Al_i in amorphous La2Si2O7, defect charge +3, ensemble average over cells / PBEsol on r2SCAN geometries (remark: not checked against measurements; a learned potential made the glass; a lower path may be missing) / barrier to migrate 10 Å from its lowest site: 3.22 eV
Bi_i in amorphous Al2O3, defect charge +1, ensemble average over cells / r2SCAN+rVV10 on r2SCAN geometries (remark: not checked against measurements; a learned potential made the glass; a lower path may be missing) / barrier to migrate 10 Å from its lowest site: 4.53 eV
an extra Tl atom in organosilicate glass (SiCOH) with CH2 as a quarter of its bridges, charge +1, mean over cells / PBEsol on r2SCAN geometries (remark: not checked against measurements; the glass is a bond-switching model) / barrier to migrate 10 Å from its lowest site: 0.91 eV
Zn_i in amorphous Ta2O5, defect charge +2, ensemble average over cells / PBEsol on r2SCAN geometries (remark: not checked against measurements; a learned potential made the glass) / barrier to migrate 10 Å from its lowest site: 1.28 eV
Ir_i in amorphous HfO2, defect charge +1, ensemble average over cells / DD-PBE0 on r2SCAN geometries (remark: not checked against measurements; a learned potential made the glass; a lower path may be missing) / barrier to migrate 10 Å from its lowest site: 3.99 eV
Cu_i in amorphous Al2SiO5, defect charge +1, ensemble average over cells / r2SCAN+rVV10 on r2SCAN geometries (remark: not checked against measurements; a learned potential made the glass) / barrier to migrate 10 Å from its lowest site: 1.41 eV
Cu_i in amorphous SrTiO3, defect charge +1, ensemble average over cells / HSE06 on r2SCAN geometries (remark: not checked against measurements; a learned potential made the glass) / barrier to migrate 10 Å from its lowest site: 1.41 eV
added Rh atom in a-SiCN:H (H content 39 at.%), defect charge +1, ensemble average over cells / DD-PBE0 on r2SCAN geometries (remark: not checked against measurements; the glass is a bond-switching model; a lower path may be missing) / barrier to migrate 10 Å from its lowest site: 2.74 eV
Cu_i in amorphous LaAlO3, defect charge +1, ensemble average over cells / DD-PBE0 on r2SCAN geometries (remark: not checked against measurements; a learned potential made the glass) / barrier to migrate 10 Å from its lowest site: 1.76 eV
K interstitial defect in hydrogenated amorphous silicon nitride with excess Si (SiN:H, 13 at.% H), defect charge +1, ensemble average over cells / DD-PBE0 on r2SCAN geometries (remark: not checked against measurements; the glass is a bond-switching model; a lower path may be missing) / barrier to migrate 10 Å from its lowest site: 5.72 eV
an extra Ir atom in hydrogenated amorphous silicon carbonitride (SiCN:H) with 39% H, charge +1, mean over cells / DD-PBE0 on r2SCAN geometries (remark: not checked against measurements; the glass is a bond-switching model; a lower path may be missing) / barrier to migrate 10 Å from its lowest site: 4.20 eV
Ir_i in amorphous Si3N4, defect charge 0, ensemble average over cells / r2SCAN (remark: not checked against measurements; a learned potential made the glass; the guest binds to a flaw of the glass in some cells) / barrier to migrate 10 Å from its lowest site: 4.01 eV
Cu_i in amorphous Nb2O5, defect charge +1, ensemble average over cells / HSE06 on r2SCAN geometries (remark: not checked against measurements; a learned potential made the glass) / barrier to migrate 10 Å from its lowest site: 0.82 eV
an extra In atom in amorphous SiO2 of ordinary density, built by bond switching, charge +1, mean over cells / r2SCAN (remark: not checked against measurements; the glass is a bond-switching model) / barrier to migrate 10 Å from its lowest site: 1.04 eV
Al_i in amorphous La2O3, defect charge +3, ensemble average over cells / DD-PBE0 on r2SCAN geometries (remark: not checked against measurements; a learned potential made the glass; may be too low, as a lower state was found; a lower path may be missing) / barrier to migrate 10 Å from its lowest site: 5.73 eV
an extra Tl atom in hydrogenated amorphous silicon nitride (SiN:H) with 20% H, charge +1, mean over cells / r2SCAN+rVV10 on r2SCAN geometries (remark: not checked against measurements; the glass is a bond-switching model; the guest binds to a flaw of the glass in some cells) / barrier to migrate 10 Å from its lowest site: 2.69 eV
Mg interstitial in a-SiBCN with 8% H, defect charge 0, ensemble average over cells / r2SCAN (remark: not checked against measurements; the glass is a bond-switching model; the guest binds to a flaw of the glass in some cells) / barrier to migrate 10 Å from its lowest site: 3.08 eV
an extra Mo atom in amorphous GeSe2, charge 0, mean over cells / r2SCAN (remark: not checked against measurements; a learned potential made the glass; an electronic state is unsure; the guest binds to a flaw of the glass in some cells; a lower path may be missing; a saddle is unconfirmed) / barrier to migrate 10 Å from its lowest site: 3.38 eV
Ru_i in amorphous LaAlO3, defect charge +2, ensemble average over cells / HSE06 on r2SCAN geometries (remark: not checked against measurements; a learned potential made the glass; a lower path may be missing) / barrier to migrate 10 Å from its lowest site: 3.38 eV
Cu_i in amorphous ZrSiO4, defect charge +2, ensemble average over cells / PBEsol on r2SCAN geometries (remark: not checked against measurements; a learned potential made the glass) / barrier to migrate 10 Å from its lowest site: 1.81 eV
interstitial Ga in organosilicate glass (SiCOH) with a CH3/Si ratio of 2/3, defect charge +1, ensemble average over cells / r2SCAN (remark: not checked against measurements; the glass is a bond-switching model) / barrier to migrate 10 Å from its lowest site: 0.72 eV
Ru_i in amorphous Hf2Si2O5N2, defect charge +1, ensemble average over cells / PBEsol on r2SCAN geometries (remark: not checked against measurements; a learned potential made the glass; an electronic state is unsure; a lower path may be missing) / barrier to migrate 10 Å from its lowest site: 2.66 eV
Al interstitial in a-SiBCN with 8% H, defect charge +1, ensemble average over cells / r2SCAN+rVV10 on r2SCAN geometries (remark: not checked against measurements; the glass is a bond-switching model; the guest binds to a flaw of the glass in some cells; a lower path may be missing) / barrier to migrate 10 Å from its lowest site: 5.05 eV
interstitial Ga solute atom in hydrogen-containing amorphous silicon nitride (SiN:H, 20% H), defect charge +1, ensemble average over cells / PBEsol on r2SCAN geometries (remark: not checked against measurements; the glass is a bond-switching model; a lower path may be missing; the guest binds to a flaw of the glass in some cells) / barrier to migrate 10 Å from its lowest site: 1.91 eV
single Mo impurity atom in a borosilicate glass of composition four B to 15 Si, defect charge +1, ensemble average over cells / r2SCAN (remark: not checked against measurements; the glass is a bond-switching model) / barrier to migrate 10 Å from its lowest site: 0.63 eV
interstitial Cu in 42% H a-SiC:H, defect charge 0, ensemble average over cells / PBEsol on r2SCAN geometries (remark: not checked against measurements; the glass is a bond-switching model) / barrier to migrate 10 Å from its lowest site: 1.67 eV
Mo_i in amorphous Ga2O3, defect charge +4, ensemble average over cells / r2SCAN (remark: not checked against measurements; a learned potential made the glass; a saddle is unconfirmed; a lower path may be missing) / barrier to migrate 10 Å from its lowest site: 5.24 eV
one Al interstitial in phosphorus-doped silica glass with one P per eight Si, defect charge 0, ensemble average over cells / r2SCAN+rVV10 on r2SCAN geometries (remark: not checked against measurements; the glass is a bond-switching model; a saddle is unconfirmed; charge or spin leaves the guest in some cells; a lower path may be missing) / barrier to migrate 10 Å from its lowest site: 6.20 eV
single Co impurity atom in a borosilicate glass of composition four B to 15 Si, defect charge 0, ensemble average over cells / r2SCAN+rVV10 on r2SCAN geometries (remark: not checked against measurements; the glass is a bond-switching model; an electronic state is unsure) / barrier to migrate 10 Å from its lowest site: 1.24 eV
an extra Na atom in hydrogenated amorphous silicon nitride (SiN:H) with 20% H, charge +1, mean over cells / HSE06 on r2SCAN geometries (remark: not checked against measurements; the glass is a bond-switching model; the guest binds to a flaw of the glass in some cells) / barrier to migrate 10 Å from its lowest site: 1.26 eV
extra Zn atom in porous OSG (SiCOH) with CH3:Si = 2:3, defect charge 0, ensemble average over cells / r2SCAN+rVV10 on r2SCAN geometries (remark: not checked against measurements; the glass is a bond-switching model) / barrier to migrate 10 Å from its lowest site: 0.10 eV
extra Cu atom in porous OSG (SiCOH) with CH3:Si = 2:3, defect charge 0, ensemble average over cells / r2SCAN+rVV10 on r2SCAN geometries (remark: not checked against measurements; the glass is a bond-switching model) / barrier to migrate 10 Å from its lowest site: 0.26 eV